We ran ωB97M(2)//PBE0-D3(BJ) on the gas-phase reaction RuHF4 → RuF3 + HF (remark: not checked against measurements; a lower saddle may have been missed) and found that its activation enthalpy at 298 K (one step) is 65.6 kJ/mol.

When the gas-phase reaction Ti(CH3CH(CH3)O)4 → TiH(CH3CH(CH3)O)3 + CH3C(CH3)O is calculated with rev-vdW-DF2//PBE0-D3(BJ) (remark: the same calculation in ωB97M-V missed its lab check on main-group barriers; the saddle lies below the separated products), the activation enthalpy at 298 K (one step) is 180.3 kJ/mol.

When the gas-phase reaction TiCl3(OMe) → TiHCl3 + HCHO is calculated with CCSD(T)//PBE0-D3(BJ) (remark: not checked against measurements; the saddle lies below the separated products), the activation enthalpy at 298 K (one step) is 262.5 kJ/mol.

We ran PBE0-D3(BJ)//ωB97X-D3(BJ) on the gas-phase reaction HfCl4 + cyclo[NHSiH2NHSiH2] → Hf(cyclo[NSiH2NHSiH2])Cl3 + HCl (second reactant: a molecular model of a silazane ring of two Si; surface modeled: silicon nitride) (remark: not checked against measurements; the saddle lies below the separated products; a structure keeps a stray imaginary mode) and found that its activation enthalpy at 298 K (from separated reactants, singlet path) is 36.1 kJ/mol.

When the gas-phase ligand-exchange reaction NbF5 + SiCl4 → NbClF4 + SiCl3F is calculated with ωB97M-V//ωB97X-D3(BJ) (remark: not checked against measurements), the activation enthalpy at 298 K (from separated reactants, singlet path) is 56.8 kJ/mol.

When the gas-phase ligand-exchange reaction SiHCl3 + Si2H6 → SiH2Cl2 + SiH3SiH2Cl is calculated with ωB97M-V//ωB97X-D3(BJ) (remark: not checked against measurements), the activation enthalpy at 298 K (from separated reactants, singlet path) is 178.8 kJ/mol.

When the gas-phase reaction Hf(nPr)4 → HfH(nPr)3 + propene is calculated with ωB97M-V//PBE0-D3(BJ) (remark: not checked against measurements; the saddle lies below the separated products), the activation enthalpy at 298 K (one step) is 107.7 kJ/mol, the Gibbs energy of activation at 298 K and 1 bar (one step) is 115 kJ/mol, the Gibbs energy of activation at 500 K and 1 bar (one step) is 118 kJ/mol and the Gibbs energy of activation at 700 K and 1 bar (one step) is 120 kJ/mol.

When the gas-phase reaction SiCl(CH3)3 + Si(OH)3(Si(OH)3) → Si(CH3)3(Si(OH)3) + SiCl(OH)3 (second reactant: a molecular model of an oxygen vacancy, which is an Si-Si bond; surface modeled: silica) is calculated with r2SCAN-D4//ωB97X-D3(BJ) (remark: not checked against measurements; another of the model's groups binds in the highest saddle, which may lie too low), the activation enthalpy at 298 K (from separated reactants, singlet path) is 186.7 kJ/mol.